Simulation summary

Crystal; Symmetry; System; Method; Remark; Result
monoclinic BaCaPt2Ga2; No. 12; -; PBEsol; -; density of states N(E) averaged over approximately EF ± 0.4 eV 0.575 states/eV per atom
orthorhombic Sc2SbSe; No. 62; substitutional Sn on the Sb site (Sn_{Sb}), substitution level 1/8; r2SCAN; -; density of states N(E) averaged over approximately EF ± 0.4 eV 0.477 states/eV per atom
tetragonal Zr2Ti2GeSi; No. 99; neutral interstitial Ar atom (Ar_{i}), periodic cell with 24 atoms; HSE06; -; density of states N(E) averaged over approximately EF ± 0.4 eV 0.530 states/eV per atom
spinel LiCo2O4; -; -; PBEsol; -; "density of states N(E) averaged over approximately EF ± 0.4 eV 0.763 states/eV per atom; spin polarisation near the Fermi level -56.09 %; largest local magnetic moment (spin contribution) 0.403 μ_B"
gamma′-tetracobalt nitride; -; substitutional Cd on the Co site (Cd_{Co}) (14-fold site), dopant: Cd, 6.25%; r2SCAN; -; "density of states N(E) averaged over approximately EF ± 0.4 eV 0.752 states/eV per atom; spin polarisation near the Fermi level -74.58 %; total magnetization of the cell 24.43 μ_B; largest local magnetic moment (spin contribution) 2.064 μ_B"
monoclinic TaW3SSe7; No. 6; neutral Se self-interstitial (Se_{i}), periodic cell with 24 atoms; rVV10; doubtful: the cells may differ in a second way, such as a distortion that only some of them made, so their differences needn't come from the stated change; density of states N(E) averaged over approximately EF ± 0.4 eV 0.275 states/eV per atom
triclinic Si8Ge5Sn3; No. 1; neutral vacant Ge site (Va_{Ge}) (site 2 of 5), periodic cell with 32 atoms; PBEsol; -; density of states N(E) averaged over approximately EF ± 0.4 eV 0.197 states/eV per atom
tetragonal AgCr4MnSe8; No. 119; substitutional Br on the Se site (Br_{Se}) (next to 3 Cr and 1 Mn), substitution level 1/16; r²SCAN+rVV10; -; "density of states N(E) averaged over approximately EF ± 0.4 eV 0.194 states/eV per atom; spin polarisation near the Fermi level 75.97 %; total magnetization of the cell 33 μ_B; largest local magnetic moment (spin contribution) 4.374 μ_B"
hexagonal Zr3Ti2Ir3; No. 193; -; r²SCAN+SOC; -; density of states N(E) averaged over approximately EF ± 0.4 eV 0.911 states/eV per atom
tetragonal Sr2Pt3AuGe4; No. 115; neutral vacant Pt site (Va_{Pt}) (5-fold site), periodic cell with 30 atoms; PBEsol; -; density of states N(E) averaged over approximately EF ± 0.4 eV 0.447 states/eV per atom
4Ha-tantalum(IV) selenide; -; -; optPBE-vdW; -; density of states N(E) averaged over approximately EF ± 0.4 eV 0.676 states/eV per atom
tetragonal SrNbO3; -; neutral vacant Nb site (Va_{Nb}), periodic cell with 30 atoms; optB88-vdW; -; density of states N(E) averaged over approximately EF ± 0.4 eV 0.101 states/eV per atom
Sr3MgO; Pm-3m; B substituting for O, 1 in 8; LDA; -; density of states N(E) averaged over approximately EF ± 0.4 eV 0.791 states/eV per atom
rhombohedral Mg2YCu9; No. 166; -; OFR2; -; density of states N(E) averaged over approximately EF ± 0.4 eV 0.436 states/eV per atom
tetragonal Pt2AuZn; No. 123; -; HSE03+SOC; -; density of states N(E) averaged over approximately EF ± 0.4 eV 0.337 states/eV per atom
monoclinic LaPdGa2Ge; No. 5; -; AM05; -; density of states N(E) averaged over approximately EF ± 0.4 eV 0.276 states/eV per atom
orthorhombic Ni3PtAg5; No. 44; -; PBEsol; -; "density of states N(E) averaged over approximately EF ± 0.4 eV 0.999 states/eV per atom; spin polarisation near the Fermi level -32.52 %; largest local magnetic moment (spin contribution) 0.397 μ_B; E_mix (ref. Ni4Ag5 and Pt4Ag5, both I4/mmm) -20.80 meV per atom"
TaW3N4; Pmm2; -; PBEsol; -; density of states N(E) averaged over approximately EF ± 0.4 eV 0.436 states/eV per atom
monoclinic Pd3Au2Al; No. 12; neutral vacant Al site (Va_{Al}), periodic cell with 36 atoms; r2SCAN; -; density of states N(E) averaged over approximately EF ± 0.4 eV 0.294 states/eV per atom
cubic Ti4N; No. 221; substitutional F on the N site (F_{N}), dopant: F, 25%; PBEsol; -; density of states N(E) averaged over approximately EF ± 0.4 eV 0.920 states/eV per atom
B2 NiAl; Pm-3m; Hf substituting for Al, 12.5% Hf; PBEsol; -; density of states N(E) averaged over approximately EF ± 0.4 eV 0.491 states/eV per atom
A15 Ta3Au; -; substitutional La on the Ta site (La_{Ta}), substitution level 1/24; r2SCAN; -; density of states N(E) averaged over approximately EF ± 0.4 eV 0.961 states/eV per atom
hexagonal Ti3Sn; -; substitutional Al on the Sn site (Al_{Sn}), substitution level 1/6; PBEsol; -; density of states N(E) averaged over approximately EF ± 0.4 eV 1.159 states/eV per atom
Ti3Ta2Nb2N7; Cm; neutral N vacancy (next to 3 Nb, 2 Ta and 1 Ti), 42-atom cell; HSE03; -; density of states N(E) averaged over approximately EF ± 0.4 eV 0.401 states/eV per atom
tetragonal Pt3Al; No. 127; substitutional Ca on the Pt site (Ca_{Pt}) (site 3 of 3), substitution level 1/24; r2SCAN; doubtful: a label or description may not fit the structure that was computed; density of states N(E) averaged over approximately EF ± 0.4 eV 0.445 states/eV per atom
tetragonal Mg2MnAu9; No. 123; neutral Mg-on-Au antisite defect (Mg_{Au}) (site 1 of 4), periodic cell with 24 atoms; HSE06; doubtful; density of states N(E) averaged over approximately EF ± 0.4 eV 0.233 states/eV per atom
Nb5C4N; R-3m; Se substituting for N, 1 in 4; r2SCAN; -; density of states N(E) averaged over approximately EF ± 0.4 eV 0.357 states/eV per atom
tetragonal FeRh4; No. 139; -; PBEsol; not the ground state; "density of states N(E) averaged over approximately EF ± 0.4 eV 1.327 states/eV per atom; spin polarisation near the Fermi level 3.47 %; largest local magnetic moment (spin contribution) 2.452 μ_B"
tetragonal MnFe3Si8; No. 123; substitutional As on the Si site (As_{Si}) (site 1 of 4), dopant: As, 6.25%; MVS; -; "density of states N(E) averaged over approximately EF ± 0.4 eV 0.410 states/eV per atom; spin polarisation near the Fermi level 30.56 %; total magnetization of the cell 1.41 μ_B; largest local magnetic moment (spin contribution) 0.426 μ_B"
orthorhombic Sr2Pt4Ga3As; No. 21; neutral vacant Ga site (Va_{Ga}) (5-fold site), periodic cell with 30 atoms; r²SCAN+SOC; -; density of states N(E) averaged over approximately EF ± 0.4 eV 0.341 states/eV per atom
tetragonal Mg5Zn4Al4; No. 87; -; HSE06; -; density of states N(E) averaged over approximately EF ± 0.4 eV 0.326 states/eV per atom
gamma-Nb4N3; I4/mmm; -; N12; -; density of states N(E) averaged over approximately EF ± 0.4 eV 0.418 states/eV per atom